- Ti2CoAs in P21/m: r²SCAN avg. Bader charge (Ti) 1.37 e, avg. Bader charge (Co) -1.32 e, avg. Bader charge (As) -1.42 e
- orthorhombic In₅PdNiSr in Imm2: r²SCAN avg. Bader charge (Sr) 1.41 e, avg. Bader charge (Ni) -0.64 e, avg. Bader charge (Pd) -1.00 e, avg. Bader charge (In) 0.05 e